DD-PBE0 on HSE06 geometries gives a nearest-neighbor V_N–Si_Al pair in AlN (charge +1, spin 1/2, about Cs symmetry, nucleus: Al with 3 N at 1.87 to 1.89 Å, 3.2 Å from the atom with the most spin) an aluminum-27 nuclear quadrupole coupling eQV_zz/h of 14.3 MHz and a spin-up minus spin-down electron count in the atom's Voronoi cell of 0.094 electrons.

DD-PBE0 on HSE06 geometries gives Hf on Al's site next to N on O's site in alpha-Al2O3 in R-3c (charge -1, spin 1/2, about C1 symmetry, nucleus: Al with 6 O at 1.85 to 2.00 Å, 3.46 Å from the atom with the most spin) an aluminum-27 nuclear quadrupole coupling eQV_zz/h of -6.19 MHz and a spin-up minus spin-down electron count in the atom's Voronoi cell of 0.005 electrons.